[optB88-vdW//rev-vdW-DF2] CH3OH* → CH3* + OH* on C2H5-precovered Ru(10-15) (5.9 C2H5/nm²), surface cell area 1.35 nm² (remark: the same calculation in rev-vdW-DF2 missed its lab check on clean surfaces' barriers; the layer has a lower arrangement that the search missed; the search may have missed a lower arrangement of the layer): Ea from the adsorbed reactant = 1.58 eV, transition-state energy relative to the gas-phase reactant = 1.08 eV
[r2SCAN+rVV10] P21/c monoclinic phase of Hf0.5Zr0.5O2 with Y dopants at 12.5% of cation sites and charge-neutralizing O vacancies at 3.12% of sites, polar-phase (111) in-plane lattice, ε∥ = +2%, this phase in its lowest-energy epitaxial orientation, single quasirandom Hf14Zr14Y4O62 supercell (remark: not checked against measurements; the polar phase is strongly distorted): relative energy (polar Pca2_1 film = 0) = 14.5 meV per formula unit